Simulation summary

r2SCAN gives Cs4KCuO2Te (space group P4/mmm) (remark: doubtful) a mean electronic relative permittivity of 3.429 and a long-wavelength refractive index (mean over directions) of 1.852.